Computed values

Zr2HfSe6 in P-3m1, neutral Se vacancy (V_Se) by r2SCAN+rVV10 => net magnetic moment of the vacancy supercell relative to the pristine supercell 0.40 Bohr magnetons
Pd2Zn5 in C2/c, neutral Zn vacancy by r²SCAN => net magnetic moment of the vacancy supercell relative to the pristine supercell 0.00 Bohr magnetons